First-principles data

According to optB88-vdW//rev-vdW-DF2, the reaction Al(C2H5)* + H* → Al* + C2H6* on Al-terminated D023-ZrAl3(110) (remark: the same calculation in rev-vdW-DF2 missed its lab check) has an activation energy Ea (reference: reactants adsorbed separately) of 1.84 eV.
At the RPBE//rev-vdW-DF2 level, MoOCl4* + SiI3* → MoOCl3* + SiClI3* on Mo5Si3(110) (Si termination) (remark: a much lower path may exist; the path's real top is probably higher; only an estimate, as no saddle converged) shows an activation energy Ea (reference: reactants adsorbed separately) of 1.70 eV.
At the rev-vdW-DF2 level, the reaction Ni(CH2CHCH2)(Cp)* + H* → Ni(Cp)* + CH3CHCH2* on Ni/Si-terminated NiSi(111) precovered with 2.6 H per nm² (1.16 nm² cell) (remark: this method missed its lab check on clean surfaces' barriers; the layer rearranges into a higher form than its reference, and a lower one may exist; the path may rise further; only an estimate, as no saddle converged) shows an activation energy Ea (reference: reactants adsorbed separately) of 0.59 eV.
According to optB88-vdW//rev-vdW-DF2, the surface step W(C2H5)Cl4* + H* → WCl4* + C2H6* on the (110) face of tungsten (remark: the same calculation in rev-vdW-DF2 missed its lab check; only an estimate, as no saddle converged) has an activation energy Ea (reference: reactants adsorbed separately) of 1.42 eV.
At the rev-vdW-DF2 level, the reaction Ru(PhEt)(chd)* + O* → Ru(chd)* + cyclo[C(CH2CH3)CH(O)CHCHCHCH]* on Ru(10-11) (PhEt: ethylbenzene, chd: 1,3-cyclohexadiene) (remark: this method missed its lab check; an adsorbed state has a lower form, perhaps behind a barrier; a lower path, on which other bonds change too, may exist; only an estimate, as no saddle converged) shows an activation energy Ea (reference: reactants adsorbed separately) of 1.58 eV.
According to optB88-vdW//rev-vdW-DF2, the reaction SiH4* + F* → SiH3* + HF* on Si-terminated PtSi(011) (axes b < a < c) precovered with 5.1 F per nm² (1.58 nm² cell) (remark: the same calculation in rev-vdW-DF2 missed its lab check on clean surfaces' barriers; it may split as it lands; the surface itself rearranges; the barrier may be too high, as the path starts above the reactants' lowest state) has an activation energy Ea (reference: reactants adsorbed separately) of 2.08 eV.
At the optB88-vdW//rev-vdW-DF2 level, the reaction Mo((CH3)3CN)2Cl2* + O* → Mo(CH3C(CH2)(CH3)N)((CH3)3CN)Cl2* + OH* on Mo(110) precovered with 9.1 O per nm² (cell cross-section 1.75 nm^2) (remark: the same calculation in rev-vdW-DF2 missed its lab check on clean surfaces' barriers; an adsorbed state may be short-lived; it may split as it lands) shows an activation energy Ea (reference: reactants adsorbed separately) of 1.81 eV.
At the rev-vdW-DF2 level, AlH2* + NiCl2* → AlH2Cl* + NiCl* on Ni2Al3(10-11) (Al termination) (remark: this method missed its lab check) shows an activation energy Ea (reference: reactants adsorbed separately) of 0.73 eV.
According to RPBE//rev-vdW-DF2, the reaction Ir(MeCp)(cod)* + O* → Ir(cyclo[CCH2CH2CHCHCH2CH2CH])(MeCp)* + OH* on Ir(111) precovered with 5.0 O per nm² (1.61 nm² cell, cod: 1,5-cyclooctadiene) has an activation energy Ea (reference: reactants adsorbed separately) of 1.65 eV.
At the r2SCAN+rVV10//rev-vdW-DF2 level, the surface reaction Ru(CH3CH(CH2)CH3)Cl(CO)3(ads) + H(ads) → RuCl(CO)3(ads) + CH3CH(CH3)CH3(ads) on Al/Ru-terminated RuAl(110) (remark: the same calculation in rev-vdW-DF2 missed its lab check; a ligand is bound by another atom than usual; a much lower path may exist; the slab's lower magnetic state isn't used) shows an activation energy Ea (reference: reactants adsorbed separately) of 1.91 eV.
At the optB88-vdW//rev-vdW-DF2 level, the reaction Cu(CH3CH(CH2)CH3)* + H* → Cu* + CH3CH(CH3)CH3* on Al/Cu-terminated η2-CuAl(001) (axes b < c < a) (remark: the same calculation in rev-vdW-DF2 missed its lab check; a lower minimum lies just before the saddle) shows an activation energy Ea (reference: reactants adsorbed separately) of 1.19 eV.
At the r2SCAN+rVV10//rev-vdW-DF2 level, MoO2Br2* + Si* → MoO2Br* + SiBr* on Si-terminated Mo3Si(110) with a Si precoverage of 8.9 per nm² (cell cross-section 1.35 nm^2) (remark: the same calculation in rev-vdW-DF2 missed its lab check on clean surfaces' barriers; the surface itself rearranges; only an estimate, as no saddle converged) shows an activation energy Ea (reference: reactants adsorbed separately) of 0.39 eV and an ETS(covered) − ETS(clean), both relative to the gas phase of 0.23 eV.